LaIrGa (space group Pnma) by DFT (r2SCAN) -> net magnetic moment 0.0 μB/atom
CHf3O8 (space group I-42m) by DFT (r2SCAN) -> volume 10 Å³/atom
CsTi6O6N3 (space group P-31m) by DFT (PBEsol) -> formation energy -2.5 eV/atom
NiScSi2Ti (space group Pmmn) by DFT (r2SCAN) -> net magnetic moment 0.0 μB/atom